## gas-phase dissociation AlMe2(NCO) → AlMe(NCO) + CH3
ωB97M-V//ωB97X-D3(BJ) results
remark: not checked against measurements
bond dissociation energy at 0 K: 3.68 eV

## aqueous [MoOF6]²⁻, pentagonal bipyramidal, singlet
B3LYP-D4/C-PCM with no outer waters results
shortest molybdenum–fluorine bond length: 1.970 angstrom
largest molybdenum–fluorine bond distance: 2.012 angstrom
molybdenum–oxo bond distance: 1.689 angstrom

## amorphous InGaZnO$_{4}$ surface at a coverage of 6.9 OH per nm², O atom (in F4HOW; bonded to H and W, and to Ga of the surface) of the adsorbed product of the step O-WF5* + H2O → O-WF4(OH)* + HF (earlier: WF6 binds at O-H and loses F as HF), surface coverage 0.86 nm⁻²
HSE06 ΔSCF on r2SCAN+rVV10 geometries results
remark: its lab check passed, but had no case like this; one small patch, and a learned potential made the glass; the surface is metastable, as it has a lower form; the product may have lower forms
binding energy E$_{b}$ of the oxygen 1s level with respect to the vacuum level of the surface without adsorbates (calibrated to one measured line): 537.82 eV
binding energy offset of the oxygen 1s photoemission peak from the substrate's own peak: 3.28 eV

## B4 zinc(II) oxide, F-N pair ($\mathrm{F_{O}}$–$\mathrm{N_{O}}$), charge +1, spin 1/2, about Cs symmetry, nucleus: N with 4 Zn at 1.91 to 2.04 Å, part of the defect and with the most spin
r2SCAN on HSE06 geometries results
remark: in a test radical the isotropic part was over 25% off the all-electron value
¹⁴N Fermi contact hyperfine constant: 39.2 MHz
axial part b of the ¹⁴N hyperfine interaction (A∥ = a$_{iso}$ + 2b): 27.7 MHz

## bare TiN(100), MoCl5 adsorbed on a full inhibitor layer of pyridine (bound by pyridine → C5H4N* + ½ H2; 4.5 per nm²), less one molecule per cell,, 1.78 nm² cell
optB88-vdW//r2SCAN+rVV10 results
remark: not checked against measurements
adsorption energy of the intact molecule, negative when bound: -2.88 eV

## an adatom of Al on free-standing monolayer 1T-PtS2
rev-vdW-DF2 results
remark: the same atoms are lower as another defect; such values missed their lab check
charge-state transition level (2+/1+) referenced to the VBM: -0.77 eV
charge-state transition level (2+/1+) under the CBM: 2.53 eV
CTL (+2/+1) w.r.t. vacuum: -7.33 eV
charge-state transition level (1+/0) referenced to the VBM: 1.02 eV
charge-state transition level (1+/0) under the CBM: 0.74 eV
CTL (+1/0) w.r.t. vacuum: -5.54 eV

## RuOF* dissociation to RuO* + F* at the (0001) surface of ruthenium
r2SCAN+rVV10//rev-vdW-DF2 results
remark: this method puts whole depositions too far uphill
energy of reaction with all species adsorbed separately: 0.41 eV

## gas-phase dissociation BMe2(NSi2H6)⁻ → BMe(NSi2H6)⁻ (rearranged) + CH3
ωB97M-V//ωB97X-D3(BJ) results
remark: not checked against measurements; the ion is at best metastable
dissociation energy (T = 0 K): 1.42 eV

## the third intermediate in the aqueous cleavage of the Si-O bond of SiF3-OSi(OSiH3)3 (a cluster model of SiO2) by HF2⁻, 3 further explicit waters, etchant at 1 mol/L, associative path; at this point: adduct
B3LYP-D4/C-PCM results
Si(central)–O(leaving) bond length: 1.908 angstrom

## H/MoSi$_{2}$(112) (tetragonal, Si termination, F precoverage 16.9 nm⁻²), lateral cell area: 1.24 nm²
rev-vdW-DF2 results
remark: this method missed its lab check on clean surfaces; the surface itself rearranges; may include a further rebuilding of the surface
energy of formation from H$_{2}$(g): -0.02 eV
ΔΔE_ads vs. clean surface (positive = weaker binding): 0.50 eV

## SiMe3(NMe2) adsorbed on bare C54-TiSi2(001), associative (non-dissociative) adsorption at 0.64 nm⁻²
r2SCAN+rVV10 results
remark: the thin slab distorts; the surface is metastable, as it has a lower form; a bond of the surface opens
net atoms-in-molecules (Bader) charge on the adsorbate: -0.07 e
work function change upon adsorption: -0.57 eV

## gas-phase reaction [ZnH(SH)]2 → 2 ZnH(SH)
r2SCAN-D4//PBE0-D3(BJ) results
remark: not checked against measurements
ΔH_298K of dissociation: 91.7 kJ mol⁻¹

## the gas-phase reaction Ti(NMe2)(OMe)3 → Ti(NMe2)(OMe)2 + OMe
a collision-limit estimate on r2SCAN-D4//PBE0-D3(BJ) results
remark: not checked against measurements
upper-bound log10 k(p→∞) at 200 °C, with k in s⁻¹: -25.0
upper-bound log10 k(p→∞) at 300 °C, with k in s⁻¹: -17.3
upper-bound log10 k(p→∞) at 400 °C, with k in s⁻¹: -11.9

## an adlayer of CH3C on Cu(111), 0.9 nm² cell
RPBE//rev-vdW-DF2 results
remark: at best metastable in rev-vdW-DF2
mean reaction energy per adsorbate for forming the adlayer from CH$_{4}$(g) and H$_{2}$(g), at 10.0 nm⁻²: 4.18 eV
mean reaction energy per adsorbate for forming the adlayer from CH$_{4}$(g) and H$_{2}$(g), at 11.1 nm⁻²: 4.52 eV

## gas-phase ion-pair formation e⁻ + Ta(NtBu)H2 → Ta(NtBu)H⁺ + H⁻ + e⁻
CCSD(T)//ωB97X-D3(BJ) results
remark: not checked against measurements
thermodynamic energy threshold E$_{thr}$ at 0 K: 9.13 eV

## substrate-free ZrO$_{2}$ film 6 cation layers thick, cut parallel to the (001) plane of the monoclinic P21/c crystal, 27 Å² surface cell, each side modified by 1 × (−3 O, +2 N)
r2SCAN+rVV10 results
remark: not checked against measurements; the k-mesh can miss a band edge
energy from the valence band maximum to the vacuum level (average of both surfaces): 6.71 eV
electron affinity χ (two-surface average): 3.47 eV
calculated energy band gap (counting any surface states): 3.2 eV

## Al/Rh-terminated (110) face of RhAl with one chlorine atom substituted at a top-layer aluminum site, optimized geometry has Cl off its nominal site
r2SCAN+rVV10 on rescaled rev-vdW-DF2 geometries results
remark: the same calculation in rev-vdW-DF2 missed its lab check on pure metals
Cl-for-Al substitutional energy with μ(Cl) = E(HCl, gas) − ½E(H$_{2}$, gas) and μ(Al) = E(solid Al) per atom: 1.44 eV
segregation energy E$_{seg}$ with respect to the same type of site at a depth of 4.3 Å (negative if this site is favoured): -5.20 eV

## pseudomorphic Ir on Nb(110)
rev-vdW-DF2 results
remark: the same calculation in r2SCAN+rVV10 missed its lab check on wetting
energy per atom to add ML 1, referenced to strain-free bulk metal (negative if wetting): -0.28 eV
energy per atom to add ML 2, referenced to strain-free bulk metal: 0.72 eV
energy per atom to add ML 3, referenced to strain-free bulk metal: 0.33 eV
change in surface energy on adding the first monolayer, relative to the bulk metal: -0.59 J/m^2
E$_{b}$(1 ML) = (E$_{slab}$ + N E$_{atom}$ − E$_{ML}$/slab)/N: 7.99 eV
burial energy per atom of the first monolayer, below the substrate's top layer: -0.05 eV

## WF$_{6}$(ads) on clean Ta(110), associative (non-dissociative) adsorption at 0.81 nm⁻²
r2SCAN+rVV10 results
remark: at best metastable, as a reacted form is lower in r2SCAN+rVV10
E$_{def}$,surf: 0.36 eV
molecular deformation energy on adsorption: 2.69 eV
E$_{int}$ between the deformed adsorbate and surface: -5.20 eV
change in nonlocal dispersion energy on adsorption: -0.40 eV

## the gas-phase reaction Mo(PF3)6 → Mo(PF3)5 + PF3
optB88-vdW//PBE0-D3(BJ) results
remark: the same calculation in ωB97M-V missed its lab check
ΔH_298K of reaction: 162.5 kJ mol⁻¹

## a-InGaO (In:Ga = 3:1), O atom (neighbours Ga at 1.87 Å (which has 4 O), Ga at 2.05 Å (5 O), In at 2.10 Å (5 O)), quenched, defect-free, sample ID 2, 1 eV broadening applied, energy calibrant: measured ZnO peak
LAK with a full core hole on r2SCAN geometries results
remark: not checked against measurements; a learned potential made the glass
O K-edge σ$_{abs}$ at peak 1 of 3: 1.12 Mb
O K-edge absorption cross section at the 2nd of 3 peaks: 0.67 Mb
photoabsorption cross-section σ at the 3rd of 3 O K-edge peaks: 0.40 Mb

## isolated Bi atom on free-standing monolayer h-BN with a four-atom hole (one N and its 3 neighbours) passivated by one H on each of its 6 rim atoms, initial adsorption site, periodic layer of 74 atoms per supercell
r2SCAN+rVV10 results
highest occupied molecular orbital (HOMO) energy with respect to the vacuum on the atom's side of the sheet: -5.58 eV
lowest unoccupied level relative to vacuum on the atom side: -3.20 eV

## clean Si(001)-2×1, with one P atom just under the site, reaction PH3(g) → PH2* + H* (dissociative adsorption) at the two atoms of one dimer (bare Si and bare Si), 2.36 nm² cell
RPBE//r2SCAN+rVV10 results
remark: not checked against measurements
ΔE$_{rxn}$ from the separated reactants to the product: -1.74 eV

## isolated neutral Mn–Rb diatomic system, lowest-lying state found, unrestricted orbitals
scalar-relativistic Hartree-Fock results
remark: unlike r2SCAN's
N↑ − N↓ at 2 Å separation: 6
N↑ − N↓ at 2.2 Å separation: 6
N↑ − N↓ at 2.4 Å separation: 6
N↑ − N↓ at 2.6 Å separation: 6
N↑ − N↓ at 2.8 Å separation: 6
N↑ − N↓ at 3 Å separation: 6